First-principles data

## VTi3O6 (space group Pm, no. 6)
PBEsol results
density of states within about 0.4 eV of the Fermi level: 0.448 states/eV per atom
spin polarisation near the Fermi level: -0.78 %
largest spin moment on one atom: 0.177 μB

## γ′-GaSe (space group R-3m), sheet, 3 layers
rev-vdW-DF2 results
electron affinity: 4.5 eV
experiment: GaSe (phase not stated): electron affinity 3.35 eV

## Sc3O (space group P6322), (11-20) surface, 11.1 Å film
HSE06 results
remark: doubtful: it includes the strain energy of another functional's geometry
surface energy: 1.5 J/m²

## Ca3CuIn3Si2 (space group P31m), neutral O interstitial, 27-atom cell, from the pure elements
HSE06 results
remark: doubtful: it includes the strain energy of another functional's geometry
formation energy: -3.3 eV

## Nb2CN (110) surface (space group Cmc2_1, no. 36), 12.4 Å thick layer
MS-B86bl results
theoretical band gap: 0.0 eV

## Mo4Zr (100) surface (space group I4/m, no. 87), 7.2 Å thick layer
r2SCAN results
density of states within about 0.2 eV of the Fermi level: 0.825 states/eV per atom

## VHf2Ba3O9 (space group P-3m1, no. 164), neutral vanadium on the Hf site, supercell size: 30 atoms
r2SCAN results
net spin moment of the cell: 3 μB

## Ni2Pd9Te (space group P4/mmm, no. 123), neutral Te on the Pd site (site 4 of 4), supercell size: 24 atoms
HSE12 results
remark: doubtful
net spin moment of the cell: 7.298 μB

## Co2BaSi2 (space group I4/mmm, no. 139), substitutional Ga impurity at the Si site, substituted fraction x = 1/10
PET-OMat-S (machine-learned potential) results
substitution energy: 0.7 eV

## NiIr4 (space group R-3m, no. 166)
SCAN+rVV10 results
theoretical band gap: 0.0 eV

## Ba4SnGeBi4 (space group Cm, no. 8)
GAM results
formation energy: -0.4 eV per atom

## GaPtS (100) surface (space group P2_1, no. 4), 11.0 Å thick layer
LDA results
ionization potential: 5.4 eV

## SnAg5P2Se8 (space group P1, no. 1), middle pair
mBEEF results
remark: doubtful: it includes the strain energy of another functional's geometry
interaction energy of the pair (negative for attraction): -0.390 eV

## Pt3Mg5 (101) surface (space group I4/mcm, no. 140), 11.7 Å thick layer
HISS results
work function: 3.7 eV

## Co2SrN2 (100) surface (space group I4/mcm, no. 140), 12.0 Å thick layer
r2SCAN results
surface energy: 2.1 J/m²

## AgFeY3 (010) surface (space group P2_1/m, no. 11), 5.7 Å thick layer
vdW-DF2 results
remark: doubtful: it includes the strain energy of another functional's geometry
surface energy: 1.0 J/m²

## Pt2ZrS3Se3 (space group P3m1, no. 156), substitutional Te impurity at the Se site (site 2 of 3), substituted fraction x = 1/12
r2SCAN+D3(BJ) results
substitution energy: 0.3 eV

## Ti5Ni3 (space group P4/mmm), Sc substituting for Ti (14-fold site), 1 in 20
PBEsol results
substitution energy: 0.3 eV

## Heusler AlRu2Nb, substitutional Sb impurity at the Ru site, 6.25% Sb-doped
r2SCAN results
lattice constant a: 6.198 Å
mean distance from the doped site to its 8 nearest neighbours: 2.782 Å
change in volume per atom: 2.099 %

## MoTaS4 (space group P1, no. 1)
PBEsol+DMFT results
largest lasting moment of a d shell in the paramagnet: 0.176 μB
largest instantaneous moment of a d shell: 1.749 μB

## Cu2HgSnTe4 (space group I-42m), Pb substituting for Cu, 10% Pb
r2SCAN results
lattice constant a: 6.334 Å
lattice constant c: 12.50 Å
mean distance from the doped site to its 4 nearest neighbours: 3.109 Å
change in volume per atom: 3.564 %

## Ga3RhCa3Ge2 (10-10) surface (space group P-62m, no. 189), 17.8 Å thick layer
PET-OMAD-S (machine-learned potential) results
surface energy: 0.9 J/m²

## VY2O5 (space group C2/c, no. 15)
PBEsol results
formation energy: -3.2 eV per atom

## InZn4Pt3La2 (space group P-4m2, no. 115)
MS-PBEl results
density of states within about 0.4 eV of the Fermi level: 0.541 states/eV per atom

## NiScMg, film with its surfaces parallel to the (001) planes, thickness: approx. 8 Å, indexing: ordered cell
PBEsol+DMFT results
theoretical band gap: 0.0 eV

## Ir5V3 (space group Amm2, no. 38)
r2SCAN results
density of states within about 0.4 eV of the Fermi level: 0.789 states/eV per atom
shear modulus (Hill average): 166.5 GPa
Young's modulus (Hill average): 425.3 GPa
Poisson's ratio (Hill average): 0.278
longitudinal speed of sound in a polycrystal: 5.663 km/s
transverse speed of sound in a polycrystal: 3.143 km/s

## VMg4O5 (001) surface (space group I4/m, no. 87), 4.2 Å thick layer
N12-SX results
remark: not the ground state
net magnetic moment: 0.3 μB per atom

## Al5GaLa2 (010) surface (space group Amm2, no. 38), 6.6 Å thick layer
rev-vdW-DF2 results
density of states within about 0.2 eV of the Fermi level: 0.850 states/eV per atom

## Ca2RaAs2 (11-20) surface (space group P-3m1, no. 164), 7.3 Å thick layer
MS0 results
ionization potential: 3.6 eV

## NiCsI3 (10-10) surface (space group P6_3/mmc, no. 194), 20.5 Å thick layer
PBEsol results
remark: not the ground state
electron affinity: 4.0 eV

## Ag3PSe4 (100) surface (space group Pmn2_1, no. 31), 7.8 Å thick layer
HSE06 results
ionization potential: 6.0 eV

## Zr2N2O (space group I4/mmm, no. 139), neutral interstitial N, supercell size: 25 atoms
r2SCAN results
net spin moment of the cell: 1 μB
largest spin moment on one atom: 0.358 μB